First-principles data

We ran transition-state theory on HSE06-D3(BJ)//r2SCAN+rVV10 with a ωB97M-V cluster correction on the reaction O-H* + SiH3(NsBu2) → O-SiH3* + HNsBu2 (first ligand exchange; NsBu2 = di-sec-butylamido) on SiO2 (amorphous, OH coverage 4.1 nm⁻²) (1.45 nm² cell) (remark: r2SCAN+rVV10 missed its lab check on barriers; one patch of a glass that a learned potential made; the products lie above the transition state) and found that its common logarithm of the barrier-crossing rate constant in s⁻¹, starting from an intermediate, T = 100 °C is 11.2, its common logarithm of the barrier-crossing rate constant in s⁻¹, starting from an intermediate, T = 200 °C is 11.6, its common logarithm of the barrier-crossing rate constant in s⁻¹, starting from an intermediate, T = 300 °C is 11.8 and its common logarithm of the barrier-crossing rate constant in s⁻¹, starting from an intermediate, T = 400 °C is 12.0.